thermal ALD of NiSi on Ni/Si-terminated NiSi(111) using Ni(acac)2 followed by SiH₂I₂, doses: 10 Pa for 2 s then 100 Pa for 10 s, with 5 s purges, acac: acetylacetonate
functional: a mean-field microkinetic model on optB88-vdW//rev-vdW-DF2 (worse than guessing on published processes)
remark: this model missed its lab check; growth from the precursor alone may be false; the model has no sink for the precursor's carbon, so any that stays limits growth; some by-products' volatility is assumed; saturation is unsure, as dense layers rebuild the surface; no growth of NiSi, with solid SiO2 favoured; that may be false, as this functional puts deposition too far uphill
net Ni growth per cycle (100 °C): 0.00 atoms/nm²
net Si growth per cycle (100 °C): 0.00 atoms/nm²
net Ni growth per cycle (400 °C): 0.00 atoms/nm²
net Si growth per cycle (400 °C): 0.00 atoms/nm²

thermal ALD of Ni2Si on Ni-terminated δ-Ni2Si(100) (axes b < a < c) from NiCp(NO), then SiH4, then H2, doses: 10 Pa for 2 s then 100 Pa for 10 s then 100 Pa for 10 s, with 5 s purges
functional: a mean-field microkinetic model on r2SCAN+rVV10//rev-vdW-DF2 (worse than guessing on published processes)
remark: this model missed its lab check; the precursor already loosens a ligand as it lands; the model has no sink for the precursor's carbon, so any that stays limits growth; saturation is unsure, as dense layers rebuild the surface; self-limited growth, off the film's composition, with solid Si3N4 favoured
net Ni growth per cycle (100 °C): 2.2 atoms/nm²
net Si growth per cycle (100 °C): 4.5 atoms/nm²

thermal ALD of NiSi2 on Si-terminated NiSi2(111) from Ni(iPr-dad)2, then SiHCl3, then H2, doses: 10 Pa for 2 s then 100 Pa for 10 s then 100 Pa for 10 s, with 5 s purges, iPr-dad: 1,4-diisopropyl-1,4-diazabutadiene
functional: a mean-field microkinetic model on rev-vdW-DF2 (worse than guessing on published processes)
remark: this model missed its lab check; growth from the precursor alone may be false; the model has no sink for the precursor's carbon, so any that stays limits growth; some by-products' volatility is assumed; saturation is unsure, as dense layers rebuild the surface; unlimited, CVD-like growth from an endless supply of gas, off the film's composition, with solid C favoured
net Ni growth per cycle (400 °C): 0.71 atoms/nm²
net Si growth per cycle (400 °C): 0.69 atoms/nm²